AcZn₂VN₄ (space group I4̄2m)
functional: DFT (r2SCAN)
formation energy from the elements: -0.83 eV atom⁻¹

ZrTa₂Mo₆ (space group P3̄1m)
functional: DFT-PBEsol
formation energy from the elements: -0.06 eV atom⁻¹

VMo₃N₄ (space group P3̄m1)
functional: MACE-MPA-0 (machine-learned potential)
formation energy from the elements: -0.57 eV atom⁻¹

SrCa₃Ag₆In₂ (space group R3m)
functional: DFT-PBEsol
formation energy from the elements: -0.33 eV atom⁻¹

Ta₂Ru₂RhCo₃ (space group C2/m)
functional: hybrid DFT (HSE06)
formation energy from the elements: -0.05 eV atom⁻¹

Ga2NP (space group Pmm2)
functional: MACE-MPA-0 (machine-learned potential)
formation energy from the elements: -0.28 eV atom⁻¹

ZnCuTeF (space group P4/nmm)
functional: DFT (LDA)
formation energy from the elements: -0.82 eV atom⁻¹

K2NiF4-type Rb₂ZnF₄
functional: DFT-PBEsol
formation energy from the elements: -2.61 eV atom⁻¹

SrMg5 (space group F-43m)
functional: PET-OMAD-S (machine-learned potential)
formation energy from the elements: -0.03 eV atom⁻¹

Ca₄Cu₄As₂BiSb (space group Imm2)
functional: DFT-PBEsol
formation energy from the elements: -0.67 eV atom⁻¹

Na₂ThAs₂ (space group P3̄m1)
functional: PET-OMat-S (machine-learned potential)
formation energy from the elements: -0.84 eV atom⁻¹

YTi₂Mn₃ (space group P4/mmm)
functional: PET-OMat-S (machine-learned potential)
formation energy from the elements: -0.03 eV atom⁻¹

LiInSnTe₃Se (space group P1)
functional: PET-OMAD-S (machine-learned potential)
formation energy from the elements: -0.42 eV atom⁻¹

Cu₂InN (space group R3̄m)
functional: RPA@r2SCAN
formation energy from the elements: 0.57 eV atom⁻¹

GaAlPBi (space group P3m1)
functional: DFT-PBEsol
formation energy from the elements: -0.11 eV atom⁻¹

V5RhSi2 (space group P-4m2)
functional: SOGGA
remark: doubtful: it includes the strain energy of another functional's geometry
formation energy from the elements: -0.66 eV atom⁻¹